Calculations on the Nb-Pt compound NbPt<sub>2</sub> (space group Immm) with r²SCAN+SOC yield a mean density of states in a window of roughly ±0.2 eV centred on E<sub>F</sub> of 0.530 states/eV per atom and a ⟨v<sub>F</sub>⟩ of 6.102 10⁵ m/s.
Calculations on Sr4PtPd (space group C2/m) with DFT-PBEsol yield a mean density of states in a window of roughly ±0.2 eV centred on E<sub>F</sub> of 0.348 states/eV per atom, a G<sub>Hill</sub> of 7.43 GPa, a VRH-averaged elastic modulus E of 19.67 GPa, a ν<sub>H</sub> of 0.324, a polycrystalline longitudinal sound velocity of 2.435 km/s and an isotropic aggregate V<sub>S</sub> of 1.244 km/s.
Calculations on yttrium scandium gallium carbide (YSc<sub>2</sub>GaC) (space group P4/mmm) with AM05 yield a mean density of states in a window of roughly ±0.2 eV centred on E<sub>F</sub> of 0.263 states/eV per atom.
With DFT-PBEsol, we obtain for hafnium nitride (Hf<sub>3</sub>N) (space group R-3c) a mean density of states in a window of roughly ±0.2 eV centred on E<sub>F</sub> of 0.699 states/eV per atom, a G<sub>Hill</sub> of 86.06 GPa, a VRH-averaged elastic modulus E of 218.9 GPa, a second-order elastic constant C<sub>11</sub> of 269.6 GPa, a second-order elastic constant C<sub>12</sub> of 105.7 GPa and a second-order elastic constant C<sub>13</sub> of 105.9 GPa.
With hybrid DFT (HSE06), we obtain for the Sc-Ag-Ga compound ScAgGa (space group P-6m2) a mean density of states in a window of roughly ±0.2 eV centred on E<sub>F</sub> of 0.565 states/eV per atom, a ⟨v<sub>F</sub>⟩ of 5.037 10⁵ m/s, a G<sub>Hill</sub> of 51.32 GPa, a VRH-averaged elastic modulus E of 129.3 GPa, a second-order elastic constant C<sub>11</sub> of 187.1 GPa and a second-order elastic constant C<sub>12</sub> of 63.73 GPa.
Calculations on the Hf-Ag compound HfAg (space group Pmma) with r²SCAN+SOC yield a mean density of states in a window of roughly ±0.2 eV centred on E<sub>F</sub> of 0.915 states/eV per atom and a ⟨v<sub>F</sub>⟩ of 3.637 10⁵ m/s.
Calculations on diruthenium trisilicide (space group I4/mmm) with DFT (r2SCAN) yield a mean density of states in a window of roughly ±0.2 eV centred on E<sub>F</sub> of 0.399 states/eV per atom, a spin polarization near E<sub>F</sub> of -12.06 %, a largest on-site spin moment of 0.598 μ_B, a direction-averaged ω<sub>p</sub> of 4.676 eV, an intraband plasma energy for polarisation parallel to the basal plane of 4.946 eV and an intraband plasma energy for polarisation parallel to the c axis of 4.084 eV.
With BEEF-vdW, we obtain for TaCoRh (space group C2/m) (-1% biaxial strain in the (001) plane) a mean density of states in a window of roughly ±0.2 eV centred on E<sub>F</sub> of 0.777 states/eV per atom, a strain energy E<sub>s</sub> of 3.777 meV atom⁻¹ and a mean biaxial stress (tension positive) of -4.182 GPa.
With DFT (LDA), we obtain for the Rh-Cu compound RhCu<sub>5</sub> (space group P4/mmm) a mean density of states in a window of roughly ±0.2 eV centred on E<sub>F</sub> of 0.633 states/eV per atom.
With hybrid DFT (HSE06), we obtain for the Zr-Cd-Cu compound Zr<sub>3</sub>Cd<sub>3</sub>Cu<sub>2</sub> (space group P-62m) (lattice parameters set to Zr<sub>3</sub>Au<sub>3</sub>Cu<sub>2</sub> values) a mean density of states in a window of roughly ±0.2 eV centred on E<sub>F</sub> of 0.832 states/eV per atom.
Calculations on the La-Pd-Al compound LaPd<sub>2</sub>Al (space group Pmmn) (lattice parameters set to SrPd<sub>2</sub>Al values) with hybrid DFT (HSE06) (remark: doubtful) yield a mean density of states in a window of roughly ±0.2 eV centred on E<sub>F</sub> of 0.455 states/eV per atom.
Calculations on niobium ruthenium germanide (NbRuGe) (space group P-6m2) with SCAN yield a mean density of states in a window of roughly ±0.2 eV centred on E<sub>F</sub> of 0.454 states/eV per atom and a ⟨v<sub>F</sub>⟩ of 6.166 10⁵ m/s.
With hybrid DFT (HSE06), we obtain for silver chromium oxide (Ag<sub>2</sub>CrO<sub>2</sub>) (space group P-3m1) a mean density of states in a window of roughly ±0.2 eV centred on E<sub>F</sub> of 0.215 states/eV per atom, a spin polarization near E<sub>F</sub> of 75.00 % and a largest on-site spin moment of 2.603 μ_B.
With DFT-PBEsol, we obtain for Hf2VIn (space group P4/mmm) a mean density of states in a window of roughly ±0.2 eV centred on E<sub>F</sub> of 1.044 states/eV per atom, a ⟨v<sub>F</sub>⟩ of 2.889 10⁵ m/s, a G<sub>Hill</sub> of 48.87 GPa, a VRH-averaged elastic modulus E of 129.3 GPa, a second-order elastic constant C<sub>11</sub> of 164.0 GPa and a second-order elastic constant C<sub>12</sub> of 108.6 GPa.
With DFT (r2SCAN), we obtain for zirconium molybdenum germanide (ZrMo<sub>5</sub>Ge<sub>2</sub>) (space group P-4m2) a mean density of states in a window of roughly ±0.2 eV centred on E<sub>F</sub> of 0.458 states/eV per atom.
With DFT (LDA), we obtain for the Pd-Ga compound PdGa<sub>2</sub> (space group I4/mcm) a mean density of states in a window of roughly ±0.2 eV centred on E<sub>F</sub> of 0.379 states/eV per atom.
With hybrid DFT (HSE06), we obtain for hafnium zinc phosphide (Hf<sub>4</sub>ZnP) (space group I422) a mean density of states in a window of roughly ±0.2 eV centred on E<sub>F</sub> of 0.596 states/eV per atom.
Calculations on the Y-Sc-Ga compound YScGa (space group P4/nmm) with vdW-DF-cx yield a mean density of states in a window of roughly ±0.2 eV centred on E<sub>F</sub> of 1.524 states/eV per atom.
Calculations on Zn2Sc2Zr (space group I4/mmm) (on the lattice of Mg2Sc2Zr) with WC yield a mean density of states in a window of roughly ±0.2 eV centred on E<sub>F</sub> of 1.066 states/eV per atom.
Calculations on the V-Li compound V<sub>3</sub>Li (space group Cmmm) with SCAN yield a mean density of states in a window of roughly ±0.2 eV centred on E<sub>F</sub> of 0.980 states/eV per atom and a ⟨v<sub>F</sub>⟩ of 3.110 10⁵ m/s.
Calculations on CrB-type strontium monosilicide (space group Cmcm) with DFT-PBEsol yield a mean density of states in a window of roughly ±0.2 eV centred on E<sub>F</sub> of 0.397 states/eV per atom.
With r²SCAN+SOC, we obtain for Ti2Li (space group I4/mmm) (on the lattice of Ti2Ag) a mean density of states in a window of roughly ±0.2 eV centred on E<sub>F</sub> of 0.637 states/eV per atom and a ⟨v<sub>F</sub>⟩ of 3.447 10⁵ m/s.
With DFT-PBEsol, we obtain for PrInSe2 (space group Amm2) a mean density of states in a window of roughly ±0.2 eV centred on E<sub>F</sub> of 1.959 states/eV per atom, a ⟨v<sub>F</sub>⟩ of 0.495 10⁵ m/s, a spin polarization near E<sub>F</sub> of 94.41 % and a largest on-site spin moment of 2.015 μ_B.
Calculations on iridium platinum germanide (IrPtGe) (space group F-43m) with DFT (r2SCAN) yield a mean density of states in a window of roughly ±0.2 eV centred on E<sub>F</sub> of 0.307 states/eV per atom and a ⟨v<sub>F</sub>⟩ of 10.10 10⁵ m/s.
With hybrid DFT (HSE06), we obtain for the Nb-Pt compound Nb<sub>2</sub>Pt (space group I4/mcm) (+1.6% biaxial strain in (001), no Poisson relaxation) a mean density of states in a window of roughly ±0.2 eV centred on E<sub>F</sub> of 0.661 states/eV per atom, a strain energy E<sub>s</sub> of 14.90 meV atom⁻¹ and a mean biaxial stress (tension positive) of 8.226 GPa.
With vdW-DF-cx, we obtain for the Nb-Cr compound Nb<sub>6</sub>Cr (space group C2/m) (under uniaxial strain of +1% in the [100] direction) a mean density of states in a window of roughly ±0.2 eV centred on E<sub>F</sub> of 1.285 states/eV per atom, a strain energy E<sub>s</sub> of 0.559 meV atom⁻¹ and an axial stress under uniaxial loading (tensile positive) of 1.055 GPa.
With r²SCAN+SOC, we obtain for the Ca-Sc-Zn-Ga compound CaScZnGa (space group F-43m) a mean density of states in a window of roughly ±0.2 eV centred on E<sub>F</sub> of 0.460 states/eV per atom.
With DFT-PBEsol, we obtain for the Ir-Cu-Al compound IrCu<sub>2</sub>Al (space group F-43m) a mean density of states in a window of roughly ±0.2 eV centred on E<sub>F</sub> of 0.355 states/eV per atom, a ⟨v<sub>F</sub>⟩ of 7.176 10⁵ m/s, a second-order elastic constant C<sub>11</sub> of 189.9 GPa, a second-order elastic constant C<sub>12</sub> of 203.1 GPa, a second-order elastic constant C<sub>44</sub> of 116.0 GPa and a direction-averaged ω<sub>p</sub> of 6.513 eV.
Calculations on the Ta-Pt compound Ta<sub>5</sub>Pt (space group C2/m) ((100) biaxial strain, ε = -0.75%) with AM05 yield a mean density of states in a window of roughly ±0.2 eV centred on E<sub>F</sub> of 0.651 states/eV per atom.
Calculations on calcium yttrium nickel arsenide (CaYNi<sub>2</sub>As<sub>2</sub>) (space group P-3m1) with hybrid DFT (HSE06) yield a mean density of states in a window of roughly ±0.2 eV centred on E<sub>F</sub> of 0.202 states/eV per atom.
With rev-vdW-DF2, we obtain for SnTaSSe<sub>3</sub> (space group P3m1) (under +1.5% shear between [11-20] and [1-100]) a mean density of states in a window of roughly ±0.2 eV centred on E<sub>F</sub> of 0.380 states/eV per atom, a strain energy E<sub>s</sub> of 0.771 meV atom⁻¹ and a shear stress σ<sub>s</sub> of 0.683 GPa.
Calculations on the W-Mn-Ni-Al compound WMnNiAl (space group F-43m) (under +1.5% shear between [001] and [110]) with vdW-DF-C09 yield a mean density of states in a window of roughly ±0.2 eV centred on E<sub>F</sub> of 1.163 states/eV per atom, a ⟨v<sub>F</sub>⟩ of 2.494 10⁵ m/s, a strain energy E<sub>s</sub> of 1.138 meV atom⁻¹ and a shear stress σ<sub>s</sub> of 1.874 GPa.